DFT results

clean TiN(100) surface, B atom (in BH2; bonded to 2 H, and to N and Ti of the surface) of the adsorbed product of the step BH3 → BH2* + H*, surface coverage 0.86 nm⁻² / PBEsol ΔSCF on r2SCAN+rVV10 geometries (remark: its lab check passed, but had no case like this; the product may have lower forms) / core-level B 1s binding energy (from the Fermi level, calibrated to one measured line): 189.17 eV
(101) face of alpha-cristobalite SiO₂ carrying 4.9 hydroxyls per square nanometre as single silanols, B atom (in BCl; bonded to Cl, and to 2 O of the surface) of the adsorbed product of the step O-H* + O-BCl2* → (O)2BCl* + HCl (earlier: BCl3 binds at O-H and loses Cl as HCl), surface coverage 0.61 nm⁻² / HSE06 ΔSCF on r2SCAN+rVV10 geometries (remark: its lab check passed, but had no case like this; the product may have lower forms) / core-level B 1s binding energy (from the vacuum level of the adsorbate-free surface, calibrated to one measured line): 199.36 eV